First-principles data

Calculations on HCOO on Rh(211) with 1.7 preadsorbed MeCp ligands per nm² (slab area 1.78 × 10⁻¹⁴ cm² per cell) with rev-vdW-DF2 (remark: this method missed its lab check on clean surfaces; the layer has a lower arrangement that the search missed; the clean surface's cell may differ in width) yield an adsorption energy penalty vs. the clean surface (positive = weaker binding) of -0.13 eV.

With r²SCAN+rVV10//rev-vdW-DF2, we obtain for Ru(CO)4 adsorbed on CsCl-type RuSi(110), Ru/Si termination, Si precoverage 14.4 nm⁻² (slab area 0.97 × 10⁻¹⁴ cm² per cell) (remark: the same calculation in rev-vdW-DF2 missed its lab check on clean surfaces; an adsorbed state may be short-lived; it may split as it lands) an adsorption energy penalty vs. the clean surface (positive = weaker binding) of 1.28 eV.